Computed values

crystal; system; method; energy relative to the unstrained structure [meV atom⁻¹]; average in-plane normal stress (+ tensile, − compressive) [GPa]
rutile GeO2; biaxially strained by +2.4% in the (001) plane, cell otherwise fixed; rigid-ion Morse (force field); 18.79; 12.28